Simulation summary

[r2SCAN meta-GGA] tetragonal Nb3Cu2 [I4/mmm]: volume = 15.6 Å³/atom
[GGA-PBEsol] tetragonal RuNiCuAl2 [I4mm]: volume = 12.3 Å³/atom
[HSE06 hybrid DFT] Al3GaSb2As2 [Amm2]: volume = 27.3 Å³/atom
[r2SCAN meta-GGA] orthorhombic RuPd2Ni3GeSi2 [Amm2]: volume = 12.6 Å³/atom